DFT results

Crystal	Symmetry	System	Theory	Remark	Result
alpha-cristobalite SiO2 (101) surface carrying 4.9 × 10¹⁴ single silanols/cm²	-	band of the Si-O stretch of O bonded to Hf and Si (mixed with the Hf-O stretch of O bonded to Hf and Si; one mode per cell) at the reacting site after the step Hf-O-H* + HfCl4 → Hf-O-HfCl3* + HCl (earlier: HfCl4 binds at O-H and loses Cl as HCl, then H2O replaces the grafted group's Cl with OH, releasing HCl (three times)), in-plane cell area of 1.6 nm²	rev-vdW-DF2	such values missed their lab check in r2SCAN+rVV10; the product may have lower forms	harmonic frequency ω 997 cm^-1
diamond cubic Si	Fd-3m	interstitial C next to interstitial H, charge 0, C1 symmetry, local vibrational mode: the highest of 7, mainly a stretch of C-H	PBEsol at r2SCAN's lattice	-	harmonic frequency calculated in the 64-atom host supercell with one k-point 2823 cm^-1
beta-Si3N4	P63/m	interstitial H, charge -1, Cs symmetry, local vibrational mode: the 3rd highest of 3, a bend or wag of H across its bonds to Si and Si	PBEsol at r2SCAN's lattice	-	harmonic frequency ω 1393 cm^-1
hydroxyl-terminated monoclinic HfO2(-111) with 2.3 terminal and 2.3 bridged OH per nm²	-	band of the C-C stretch of CH bonded to two C (mixed with the bend of CH bonded to two C; skeletal bend at CH bonded to two C; the 3rd highest in wavenumber of 3 such; one mode per cell) at the reacting site after the step OH* + aniline → NHPh* + H2O, in-plane cell area of 1.3 nm²	PBEsol	such values missed their lab check in r2SCAN+rVV10; the product may have lower forms	harmonic frequency ω 1024 cm^-1